{"formula": "Ba2Sr3Ca", "sg": "Amm2, no. 38", "xc": "PBEsol", "average distance between Sr and its 12 nearest neighbours [Å]": 4.191}